Relaxed structures from a DFT study of gaseous YCl2(NMe2); name: dichloro(dimethylamido)yttrium

They can include metastable forms and fragments. An ion may have rearranged or come apart. Learned potentials proposed many of the starting structures.

The cation of YCl2(NMe2) (2 C, 2 Cl, 6 H, 1 N and 1 Y atoms, charge +1, doublet), relaxed in ωB97X-D3(BJ):
12
pbc="F F F"
Y -0.558 0.421 2.207
Cl -0.14 2.766 2.246
Cl 0.979 -1.076 3.241
C 0.2 -1.378 -0.509
N -0.243 -0.083 -0.061
C -0.306 0.925 -1.089
H -0.539 -1.793 -1.209
H 1.141 -1.279 -1.065
H 0.343 -2.061 0.328
H -0.765 0.527 -2.001
H -0.835 1.813 -0.743
H 0.723 1.218 -1.345

The anion of YCl2(NMe2) (2 C, 2 Cl, 6 H, 1 N and 1 Y atoms, charge -1, doublet), relaxed in ωB97X-D3(BJ):
12
pbc="F F F"
Y -1.789 0.42 1.094
Cl -1.189 2.21 2.778
Cl -3.533 0.999 -0.642
C 0.023 -0.719 -1.274
N -0.004 -0.178 0.061
C 1.321 -0.058 0.617
H 0.455 -1.735 -1.308
H 0.619 -0.095 -1.966
H -0.991 -0.779 -1.686
H 1.281 0.377 1.621
H 1.973 0.592 0.006
H 1.832 -1.035 0.699

The neutral form of YCl(NMe2) (2 C, 1 Cl, 6 H, 1 N and 1 Y atoms, doublet), relaxed in ωB97X-D3(BJ):
11
pbc="F F F"
Y -1.3 -0.026 1.986
Cl -3.481 -1.1 1.689
C 1.297 0.693 0.312
N -0.024 0.072 0.294
C -0.31 -0.451 -1.039
H 2.086 -0.027 0.055
H 1.361 1.528 -0.4
H 1.535 1.095 1.306
H -1.297 -0.923 -1.068
H -0.297 0.346 -1.795
H 0.43 -1.206 -1.341

The cation of YCl(NMe2) (2 C, 1 Cl, 6 H, 1 N and 1 Y atoms, charge +1, singlet), relaxed in ωB97X-D3(BJ):
11
pbc="F F F"
Y -1.01 0.075 1.973
Cl -3.138 -0.981 1.911
C 1.185 0.637 0.377
N -0.115 0.008 0.174
C -0.344 -0.457 -1.189
H 2.016 -0.049 0.181
H 1.315 1.537 -0.232
H 1.31 0.968 1.436
H -1.332 -0.912 -1.261
H -0.29 0.376 -1.897
H 0.406 -1.202 -1.475

The anion of YCl(NMe2) (2 C, 1 Cl, 6 H, 1 N and 1 Y atoms, charge -1, singlet), relaxed in ωB97X-D3(BJ):
11
pbc="F F F"
Y -1.393 -0.041 1.992
Cl -3.632 -1.102 1.553
C 1.297 0.702 0.334
N -0.012 0.078 0.301
C -0.261 -0.455 -1.025
H 2.104 -0.014 0.094
H 1.378 1.535 -0.387
H 1.512 1.111 1.329
H -1.245 -0.936 -1.074
H -0.24 0.333 -1.8
H 0.49 -1.211 -1.317
